{"compound": "Hf3NiCu2Al3", "space_group": "P-62m", "method": "r²SCAN", "calculated density [g/cm^3]": 9.36, "crystal binding energy relative to isolated atoms [eV/atom]": 5.25, "DOS at EF [per eV per atom]": 0.39}
{"compound": "CoNbF6", "space_group": "P-1", "method": "r2SCAN+U", "mean atomic volume [Å^3/atom]": 13.8}